Compound	Space group	System	Functional	Remark	Result
Cd2Pt3Si	R-3m	-	DFT-HSE06	-	elastic tensor component C44 42.71 GPa; Voigt-Reuss-Hill Poisson ratio ν_VRH 0.339; longitudinal sound velocity v_l (polycrystalline) 4.260 km/s; polycrystalline transverse sound velocity 2.105 km/s; Debye temperature from elastic wave velocities 275.8 K
AuIrS2	R-3m	+2% uniaxial strain along [0001], other dimensions held	RS-DDH	-	calculated band-gap energy 1.58 eV
CsBeP	P-6m2	-	HLE17	doubtful	effective mass of electrons 0.55 m₀
CrNi4	#87	-	MEAM (force field)	-	elastic tensor component C44 117.5 GPa; largest normal-mode wavenumber at the simulation cell's Brillouin-zone center 291.6 cm-1; Voigt-Reuss-Hill Poisson ratio ν_VRH 0.314; longitudinal sound velocity v_l (polycrystalline) 5.837 km/s; polycrystalline transverse sound velocity 3.041 km/s; Debye temperature from elastic wave velocities 454.4 K
W2Cu	#164	-	DFT-r2SCAN	-	near-Fermi-level density of states (DOS, window half-width ≈ 0.2 eV) 0.648 states/eV per atom; average band velocity magnitude at E_F 4.355 10⁵ m/s; Drude ħω_p (rms average over x, y and z) 5.361 eV; in-plane Drude plasma frequency 4.850 eV; ħω_p,c 6.260 eV; bulk resistivity × MFP, directional mean 9.670 10⁻¹⁶ Ω m²
ScRbO2	R-3m	-	DFT-HSE06	-	calculated band-gap energy 2.19 eV
BaSr3SbBr5	#44	-2.4% biaxial strain parallel to (010), zero out-of-plane strain	DFT (LDA)	-	calculated band-gap energy 1.08 eV
Mo2SiGe	Pmmm	-	TPSS	doubtful: it includes the strain energy of another functional's geometry	heat of formation 0.04 eV/atom
FrRb3Se2	#115	-	DFT-r2SCAN	-	cell length a 5.804 angstrom; c-axis length 8.208 angstrom; mass per unit volume 3.829 g/cc; average distance from each atom to its closest neighbor 3.537 angstrom; avg. distance from Se to its 8 NNs 3.555 angstrom
TaS (tantalum monosulfide)	#8	-	DFT-r2SCAN	-	cell volume per atom 16.4 Å³/atom
CsLiSnF6	P312	-	DFT-r2SCAN	-	effective mass of electrons 0.72 m₀
ordered InP0.5Sb0.5	#12	-	DFT-PBEsol	without LO-TO splitting	ω_max(Γ) 184 cm-1